First-principles data

bare Ge(100), with buckled dimers (p(2×2)), surface Ge atom (bonded to H and 3 Ge; 0.4 Å below the adsorbate-free surface's top heavy atom) beside reacted HBr (split into Br (on Ge) and H (on Ge)), coverage 0.78 per nm²
functional: r²SCAN+rVV10
remark: other products may be lower
bond length d(Ge-H): 1.54 Å
smallest bond length d(Ge–Ge): 2.45 Å
d_max(Ge–Ge): 2.51 Å